Within r2SCAN + T-matrix and Boltzmann transport, Au on the C site (AuC) in β-SiC (charge +1, no free-carrier scattering, 1e20 defects/cm³) (remark: this method missed its lab check on dopants that give free carriers; the defect's scattering is probably a little low; rough, as its electronic state depends on the k-points) is found to have a mean defect scattering rate of 2 THz phonons of 11 ns⁻¹, a mean defect scattering rate of 3 THz phonons of 1100 ns⁻¹, a mean defect scattering rate of 4 THz phonons of 68 ns⁻¹, a mean defect scattering rate of 6 THz phonons of 60 ns⁻¹, a mean defect scattering rate of 8 THz phonons of 130 ns⁻¹ and a mean defect scattering rate of 12 THz phonons of 140 ns⁻¹.

Ag on the Ga site (AgGa) in ZnInGaO₄ in No. 160 (ordered model, neutral, 1e20 defects/cm³) was studied in HSE06 (partly with r2SCAN force constants) + T-matrix and Boltzmann transport (remark: the same calculation in r2SCAN missed its lab check; the real, disordered material conducts heat much less well), where its mean defect scattering rate of 0.5 THz phonons equals 0.021 ns⁻¹, its mean defect scattering rate of 1 THz phonons equals 0.34 ns⁻¹, its mean defect scattering rate of 1.5 THz phonons equals 2.3 ns⁻¹, its mean defect scattering rate of 2 THz phonons equals 22 ns⁻¹, its mean defect scattering rate of 3 THz phonons equals 59 ns⁻¹ and its mean defect scattering rate of 4 THz phonons equals 60 ns⁻¹.

Within HSE06 (partly with r2SCAN force constants) + T-matrix and Boltzmann transport, Br on As's site in zinc-blende InAs in F-43m (charge +2, no free-carrier scattering, 1e20 defects/cm³) (remark: the same calculation in r2SCAN missed its lab check on dopants that give free carriers; the defect's scattering is probably a little low) is found to have a mean defect scattering rate of 0.5 THz phonons of 0.16 ns⁻¹, a mean defect scattering rate of 1 THz phonons of 5.7 ns⁻¹, a mean defect scattering rate of 1.5 THz phonons of 43 ns⁻¹ and a mean defect scattering rate of 2 THz phonons of 42 ns⁻¹.